Calculated properties

In$_{3}$GaTe$_{2}$Se$_{2}$ [Pm, No. 6] by r²SCAN+D3(BJ) -> unit cell dimension a 7.109 angstrom, b-axis lattice constant 4.093 angstrom, lattice parameter c 8.947 angstrom